First-principles data

r2SCAN+rVV10 predicts that the (203) surface of Pt2Cu (Pnma) has an E$_{surf}$ of 2.0 J m-2.

r2SCAN predicts that Sr$_2$Ni$_2$GeP (P2$_1$) has a compression modulus of 76 GPa.

diffusion Monte Carlo on cohesion (with LDA's fixed nodes) gives CaPb2MgO6 (R3) a DMC cohesive energy of 4.51 eV atom⁻¹.

r2SCAN gives AgAu$_6$Sc$_7$O$_{14}$ (P6$_3$/m) a V/N of 14 Å³/atom.

r2SCAN gives Pb$_3$Zr$_6$N$_4$ (P6$_3$/mmc) a magnetization M of 0.0 μ_B/atom.

r2SCAN predicts that a (113)-oriented HfRuIrIn surface (P4$_2$/mmc) has an E$_{surf}$ of 2.3 J m-2.

r2SCAN predicts that HfTaNbC$_3$ (C2/c) has a compression modulus of 299 GPa.

r2SCAN gives HgTa2O6 (Pbcn) a V/N of 13 Å³/atom.

r2SCAN+rVV10 gives hexagonal close-packed Zn a G of 47.6 GPa and a modulus of elasticity in tension of 121 GPa. Measurements on Zn (P63/mmc) find a shear modulus of 43 GPa (hcp) and a Young's modulus of 105 GPa (rolled).

r2SCAN gives Re$_3$Co (Pmmn) a calculated bandgap of 0.0 eV.

HSE06 predicts that Ca3Gd9Al13Si7O44N4 (C2) has a calculated E$_g$^dir of 4.47 eV.

r2SCAN+U predicts that RhTiCl$_7$ (Pnnn) has a calculated E$_g$^dir of 1.61 eV.

HSE06 predicts that BeB$_{12}$H$_{12}$ (R$\bar{3}$) has a calculated E$_g$^dir of 6.74 eV.

r2SCAN+rVV10 predicts that a (11$\bar{2}$0)-oriented GaAl$_4$N$_5$ surface (P6$_3$mc) has an E$_{surf}$ of 2.6 J m-2.

an optimally tuned hybrid (PBE-based) predicts that Tl$_2$TiO$_3$ (Pnma) has an optimally tuned α$_{SR}$ of 19.0 % and a spatial spread of the Wannier orbital on which the hybrid functional is tuned of 1.71 Å².

r2SCAN gives a neutral Se vacancy defect ($\mathrm{v_{Se}}$) in Ba$_8$Bi$_3$AsSe$_2$ (P2$_1$/m) (at the Se-rich extreme) a formation energy of 4.6 eV.